First-principles data

When a (100)-oriented surface of HgS [#59] (slab thickness = 8.4 Å) is calculated with r2SCAN, the EA is 4.82 eV.

We ran r2SCAN on a (100)-oriented surface of GdCr2Si2 [#139] (slab thickness = 5.7 Å) and found that its magnetic moment is 3.01 Bohr magnetons per atom.

When Pt5Pd2Zn [I4/mmm] is calculated with optPBE-vdW, the DOS near EF (about ±0.4 eV) is 1.048 states/eV per atom.

When substitutional Au on the Co site in L10 CoPt (site fraction 1/16) is calculated with r2SCAN+rVV10, the total spin magnetic moment of the cell is 37.19 μB and the largest local magnetic moment (spin contribution) is 2.216 μB.

We ran vdW-DF-cx on a neutral Sb vacancy in Ti4AuSbN2 [#187] (periodic cell with 32 atoms) and found that its DOS near EF (about ±0.4 eV) is 0.692 states/eV per atom.

We ran HSE06 on a (101)-oriented surface of Mg4NbRh5 [#123] (slab thickness = 12.2 Å) and found that its DOS near EF (about ±0.2 eV) is 0.370 states/eV per atom.

We ran r2SCAN+rVV10 on substitutional Mg on the In site in ZrZnInAl [#47] (site fraction 1/8) and found that its DOS near EF (about ±0.4 eV) is 0.259 states/eV per atom.

We ran HSE06 on substitutional Te on the Mo site in cubic BaMoO3 (25% Te-doped) (remark: doubtful: the cell's symmetry or starting geometry may have kept it from a lower structure) and found that its DOS near EF (about ±0.4 eV) is 0.131 states/eV per atom.

When substitutional As on the Ag site in AgNCO [#11] (site fraction 1/8) is calculated with HSE06 (remark: doubtful), the theoretical widest DOS gap near the Fermi level EF is 1.520 eV.

When the (010) surface of Ag2AuGaF6 [C2/m] (17.1 Å film) is calculated with r2SCAN, the EA is 4.92 eV.

When substitutional Ga on the Si site in HfSn2SiO8 [#119] (site fraction 1/4) is calculated with HSE06 (remark: doubtful: it includes the strain energy of another functional's geometry), the substitutional energy is 6.35 eV.

We ran r2SCAN+D3(BJ) on a sheet of CaSb2O4 [C2/m] (1 layer) and found that its average nearest-neighbor distance is 2.008 Å, its z_max − z_min of the atomic positions is 6.142 Å, its cell length a is 4.089 Å and its b lattice parameter is 5.972 Å.

We ran PBEsol on Au substituting for Ag in MgLaAg2 [P63/mmc] (1 in 16) and found that its DOS near EF (about ±0.4 eV) is 0.704 states/eV per atom.

We ran rMS-RPBEl on a (100)-oriented surface of AgInSe2 [#33] (slab thickness = 14.6 Å) (remark: doubtful: it includes the strain energy of another functional's geometry) and found that its surface energy γ is 0.17 J/m^2.

When neutral interstitial Zn in LaIr3Zn2 [#191] (periodic cell with 36 atoms) is calculated with PBEsol, the DOS near EF (about ±0.4 eV) is 0.738 states/eV per atom.

When BaMgGe [#62] is calculated with PBEsol, the E_f is -0.52 eV atom⁻¹.